{"compound": "CsKS", "space_group": "No. 166", "method": "mBEEF", "atomic volume [Å³ per atom]": 41}
{"compound": "BaAu2Ge2", "space_group": "I4/mmm", "method": "r2SCAN", "atomic volume [Å³ per atom]": 23}
{"compound": "CdAgBi", "space_group": "P63mc", "method": "r2SCAN", "atomic volume [Å³ per atom]": 26}
{"compound": "Ge2SSe", "space_group": "No. 122", "method": "r2SCAN", "atomic volume [Å³ per atom]": 26}
{"compound": "K2Sb2SSe3", "space_group": "No. 1", "method": "PBEsol", "atomic volume [Å³ per atom]": 31}
{"compound": "BaZrAsPO8", "space_group": "Cm", "system": "-2.4% biaxial strain in the (001) plane", "method": "r2SCAN", "atomic volume [Å³ per atom]": 15}
{"compound": "Sn2GeS2Se4", "space_group": "P3m1", "method": "optB88-vdW", "atomic volume [Å³ per atom]": 25}
{"compound": "MoPt2Au2", "space_group": "No. 164", "system": "+1% uniaxial strain along [1-100]", "method": "r2SCAN", "atomic volume [Å³ per atom]": 16}